Simulation summary

| crystal | symmetry | case | method | remark | result |
|---|---|---|---|---|---|
| ferroelectric orthorhombic hafnium(IV) oxide | - | silicon–magnesium defect pair (Si_Hf–Mg_Hf), charge -3, spin 1/2, about C1 symmetry, nucleus: O with 1 Si at 1.70 Å and 2 Hf at 2.08 to 2.23 Å, 1.7 Å from the atom with the most spin | r²SCAN on HSE06 geometries | the electron may be partly the host's own; in a test radical the isotropic part was over 25% off the all-electron value | isotropic ¹⁷O hyperfine constant A_iso -44.2 MHz; electron–nuclear dipolar coupling constant T for ¹⁷O (A∥ = A_iso + 2T) -6.61 MHz |
| α-Al2O3 | R-3c | Ge on Al's site next to Hf on Al's site, charge -1, spin 1/2, about C3 symmetry, nucleus: O with 3 Al at 1.81 to 1.91 Å and 1 Ge at 2.01 Å, 2.01 Å from the atom with the most spin, mean of 3 alike | DD-PBE0 on HSE06 geometries | - | isotropic ¹⁷O hyperfine constant A_iso -46.1 MHz; electron–nuclear dipolar coupling constant T for ¹⁷O (A∥ = A_iso + 2T) -10.5 MHz; nuclear quadrupole coupling constant of ¹⁷O -2.00 MHz; net spin within the atom's Voronoi cell 0.065 electrons |
| monoclinic zirconium(IV) oxide | - | vanadium dopant on a zirconium site, charge -1, spin 1, about C1 symmetry, nucleus: O with 1 V at 2.13 Å and 3 Zr at 2.13 to 2.24 Å, 2.13 Å from the atom with the most spin | r²SCAN on HSE06 geometries | in a test radical the isotropic part was over 25% off the all-electron value | isotropic ¹⁷O hyperfine constant A_iso 0.53 MHz; electron–nuclear dipolar coupling constant T for ¹⁷O (A∥ = A_iso + 2T) -1.37 MHz |